When cubic EuTiO₃ (europium(II) titanate) (No. 221) ((110) plane strained biaxially by -1.2%) is calculated with DFT-PBEsol (remark: doubtful), the density of states within about 0.2 eV of the Fermi level is 0.731 states/eV per atom and the spin polarisation near the Fermi level is 74.01 %.